Simulation summary

crystal, case, theory, remark, result
*BHF2 → *BHF + *F over Mo(110), -, RPBE//rev-vdW-DF2, -, "Ea from the adsorbed reactant 0.30 eV; apparent activation barrier, referenced to the gas-phase reactant -0.22 eV"
Si(111) covered with adsorbed hydrogen, "reaction SiHCl(g) + H* → SiH2Cl* (insertion in a surface bond) at a surface Si atom, 1.15 nm² surface cell", r²SCAN+rVV10, not checked against measurements, activation energy from the adsorbed state 0.01 eV; saddle-point energy relative to the reactant asymptote -0.76 eV; activation barrier for the reverse reaction 1.80 eV
w-GaN:Yb with Yb at 33.3% of cation sites, "stress-free, Ga32Yb16N48 SQS supercell, one configuration", r²SCAN+rVV10, not checked against measurements, electromechanical coupling coefficient k_t² 11.6 %
"aqueous conversion of [CoCl4(H2O)2]⁻ (octahedral, singlet) to [CoCl4(H2O)]⁻ (trigonal bipyramidal, quintet)", H₂O(l) used to balance the equation, ωB97M-V/SMD//B3LYP-D4 with no outer waters, "not checked against measurements; a closed shell was kept, though an open one is lower; a structure keeps a stray imaginary mode", standard Gibbs energy change at 25 °C 4.7 kJ/mol